DFT results

According to DFT (r2SCAN), an extra Mg atom in amorphous Zn2SiO4 (charge 0, mean over cells' lowest sites) (remark: this method missed its lab check; a learned potential made the glass; charge or spin leaves the guest in some cells) has a shortest Mg–X distance (X = any atom) of 1.99 Å.
At the DFT (r2SCAN) level, an extra Mg atom in amorphous Y2O3 (charge +2, mean over cells' lowest sites) (remark: this method missed its lab check; a learned potential made the glass) shows a shortest Mg–X distance (X = any atom) of 1.97 Å.
According to DFT (r2SCAN), Mg on Zn's site at the perfect screw dislocation in ZnS (F-43m) (Burgers vector 1/2⟨110⟩, line along ⟨110⟩, core structure: shuffle set, in the middle of a six-membered ring, one defect per 15.2 Å of line) has a nearest-neighbor distance of Mg at the dislocation core, charge state 0 of 2.47 Å, a Löwdin charge on Mg at the dislocation core in charge state 0 of 1.46 e, a distance from the dislocation core center to the most stable site, q = 0 of 1.6 Å and a Voronoi excess volume, before segregation, of its most favourable core site at charge 0 of 0.8 %.